DFT results

We ran PBEsol ΔSCF on r²SCAN+rVV10 geometries on a surface N atom (bonded to H and 3 Ga; level with the adsorbate-free surface's top heavy atom) beside the adsorbed product of the step NH3 → NH2* + H* (NH3 dissociates at a bond to H) on pristine GaN(101̄0) (surface concentration Γ = 1.01 nm⁻²) (remark: its lab check passed, but had no case like this; the product may have lower forms) and found that its N 1s binding energy (referenced to the vacuum level of the adsorbate-free surface, calibrated to one measured line) is 403.07 eV and its N 1s binding energy shift relative to the substrate peak is 0.99 eV.

When a surface N atom (bonded to 2 H, and to C of the adsorbate; 0.4 Å above the adsorbate-free surface's top heavy atom) beside reacted CO (turned into CH2NO (with NH2 from the slab, on Si)) on amorphous Si2N2O with 1.7 NH2, 3.4 OH and 3.4 NH per nm² (coverage 0.85 per nm²) is calculated with HSE06 ΔSCF on r²SCAN+rVV10 geometries (remark: its lab check passed, but had no case like this; one small patch, and a learned potential made the glass; the surface is metastable, as it has a lower form; other products may be lower), the N 1s binding energy (referenced to the vacuum level of the adsorbate-free surface, calibrated to one measured line) is 404.91 eV and the N 1s binding energy shift relative to the substrate peak is 2.65 eV.

When an N atom (bonded to 2 C and Hf) of intact adsorbed Hf(NMe2)4 on NH₂/H-terminated AlN(101̄0) (one NH₂ on each top-layer Al, one H on each top-layer N) (surface concentration Γ = 1.08 nm⁻²) is calculated with HSE06 ΔSCF on r²SCAN+rVV10 geometries (remark: its lab check passed, but had no case like this), the N 1s binding energy (referenced to the vacuum level of the adsorbate-free surface, calibrated to one measured line) is 401.26 eV and the N 1s binding energy shift relative to the substrate peak is 0.32 eV.

When a surface N atom (bonded to 2 Si, and to O of the adsorbate; 2.5 Å below the adsorbate-free surface's top heavy atom) beside adsorbed atomic O on β-Si₃N₄(101̄0) termination carrying 4.5 NH₂ + 4.5 NH per nm² (surface concentration Γ = 0.76 nm⁻²) is calculated with HSE06 ΔSCF on r²SCAN+rVV10 geometries (remark: its lab check passed, but had no case like this; at best metastable, as a reacted form is lower; a bond of the surface opens), the N 1s binding energy (referenced to the vacuum level of the adsorbate-free surface, calibrated to one measured line) is 402.99 eV and the N 1s binding energy shift relative to the substrate peak is 1.59 eV.

When an N atom (bonded to 2 C and Si, and to Zr of the surface) of intact adsorbed SiH2(NEt2)2 on clean m-ZrO₂(1̄11) (surface concentration Γ = 0.75 nm⁻²) is calculated with PBEsol ΔSCF on r²SCAN+rVV10 geometries (remark: its lab check passed, but had no case like this), the N 1s binding energy (referenced to the vacuum level of the adsorbate-free surface, calibrated to one measured line) is 403.71 eV.

When an N atom (in C10H24N3W; bonded to C and W) of the adsorbed product of the step O-H* + W(NtBu)2(NMe2)2 → O-W(NtBu)2(NMe2)* + HNMe2 on OH-terminated m-HfO₂(1̄11) (terminal OH: 2.3 nm⁻², bridging OH: 2.3 nm⁻²) (surface concentration Γ = 0.76 nm⁻²) is calculated with r²SCAN ΔSCF on r²SCAN+rVV10 geometries (remark: its lab check passed, but had no case like this; the product may have lower forms), the N 1s binding energy (referenced to the vacuum level of the adsorbate-free surface, calibrated to one measured line) is 402.35 eV.

We ran RPBE ΔSCF on r²SCAN+rVV10 geometries on an N atom (bonded to 2 H and C, and to Al of the surface) of intact adsorbed EtNH2 on pristine NiAl(110) (surface concentration Γ = 1.08 nm⁻²) (remark: its lab check passed, but had no case like this) and found that its N 1s core-level binding energy relative to EF (calibrated against one experimental peak) is 400.24 eV.

We ran PBEsol ΔSCF on r²SCAN+rVV10 geometries on an N atom (in C8H25HfN4; bonded to 2 C and Hf, and to Ge of the surface) of reacted Hf(NMe2)4 (turned into C8H26HfN4O (with H2O from the slab, on Ge and O)) on dimerized Ge(100) (2×1) fully covered by OH/H pairs, one per dimer, with the OH groups in line along one side of the row (surface concentration Γ = 0.78 nm⁻²) (remark: its lab check passed, but had no case like this; other products may be lower) and found that its N 1s binding energy (referenced to the vacuum level of the adsorbate-free surface, calibrated to one measured line) is 403.38 eV.

When an N atom (in C8H24N4Ta; bonded to 2 C and Ta; accepting an H bond from O; one of 4 alike) of the adsorbed product of the step O-H* + Ta(NMe2)5 → O-Ta(NMe2)4* + HNMe2 on hydroxylated hexagonal La₂O₃(0001) surface at a coverage of 10.0 OH nm⁻² (surface concentration Γ = 0.83 nm⁻²) is calculated with r²SCAN ΔSCF on r²SCAN+rVV10 geometries (remark: its lab check passed, but had no case like this; one of several forms of this termination; the surface is metastable, as it has a lower form; the product may have lower forms; a little less sure, as it converged slowly), the N 1s binding energy (referenced to the vacuum level of the adsorbate-free surface, calibrated to one measured line) is 401.25 eV.

When an N atom (bonded to 2 C and Sn, and to Si of the surface) of intact adsorbed Sn(NMe2)4 on Si(100)-(2×1) with the dangling bond of every dimer atom saturated by one F (surface concentration Γ = 0.85 nm⁻²) is calculated with PBEsol ΔSCF on r²SCAN+rVV10 geometries (remark: its lab check passed, but had no case like this; at best metastable, as a reacted form is lower), the N 1s binding energy (referenced to the vacuum level of the adsorbate-free surface, calibrated to one measured line) is 405.40 eV.

We ran r²SCAN ΔSCF on r²SCAN+rVV10 geometries on an N atom (in C4H13N2OTi; bonded to 2 C and Ti; one of 2 alike) of the adsorbed product of the step O-Ti(NMe2)3* + OH → O-Ti(NMe2)2(OH)* + NMe2 (earlier: Ti(NMe2)4 binds at O-H and loses NMe2 as HNMe2) on (001)-oriented anatase TiO₂ after surface hydroxylation (4.7 × 10¹⁴ terminal OH groups/cm²) (surface concentration Γ = 0.78 nm⁻²) (remark: its lab check passed, but had no case like this; the real surface's full reconstruction is left out; the product may have lower forms) and found that its N 1s binding energy (referenced to the vacuum level of the adsorbate-free surface, calibrated to one measured line) is 402.86 eV.

When an N atom (in C8H25HfN4; bonded to 2 C and Hf; one of 2 alike) of reacted Hf(NMe2)4 (turned into C8H25HfN4 (with H from the slab, on In and O)) on hydroxylated bixbyite In₂O₃(111) substrate with 3.4 × 10¹⁴ bridging OH groups/cm² (surface concentration Γ = 0.56 nm⁻²) is calculated with PBEsol ΔSCF on r²SCAN+rVV10 geometries (remark: its lab check passed, but had no case like this; other products may be lower), the N 1s binding energy (referenced to the vacuum level of the adsorbate-free surface, calibrated to one measured line) is 401.92 eV.